First-principles data

- CsBC₃BrF₉ [P2₁3, #198], (210) facet, outermost layer F (out of CsBF₂), subsurface F (out of CF₄), CF (out of C₂F), F (out of 4 F), F, C, F (out of BF), B (out of BF), CsBr₂F₂, F, CF, 3 F (out of 4 F), C (out of C₂F), CF₃ (out of CF₄), CsBF₂, C₂F₂, CsBF (out of CsBF₂) and CF₄, from the bulk band edges: hybrid DFT (HSE06) E_vac − E_CBM 1.01 eV
- BaNd₂PtO₅ [P4/mbm, #127], (001) facet, outermost layer half a layer of O, subsurface BaPt, from the bulk band edges: DFT (r2SCAN) (remark: 4f levels left out) E_vac − E_CBM 1.79 eV